DFT results

PtPdGeSi (Pmn2₁, orthorhombic) ([001] axis strained uniaxially by +2%) was studied in DFT (PBEsol), where its DOS within ~0.2 eV of E_F equals 0.272 states/eV per atom, its strain energy per atom equals 2.859 meV atom⁻¹ and its tension-positive uniaxial stress equals 2.849 GPa.
antiperovskite La₃AlC (ε_biax = +3% in the (001) plane) was studied in DFT (PBEsol), where its DOS within ~0.2 eV of E_F equals 0.784 states/eV per atom.
NbMoIr6 (P-6m2) was studied in WC, where its DOS within ~0.2 eV of E_F equals 0.484 states/eV per atom.
Within DFT-LDA, CoNiGe₂ (Pmn2₁, orthorhombic) (ε_biax = -2% in the (001) plane) is found to have a DOS within ~0.2 eV of E_F of 0.376 states/eV per atom, a strain energy per atom of 9.363 meV atom⁻¹ and an avg. in-plane stress (+ = tension) of -6.030 GPa.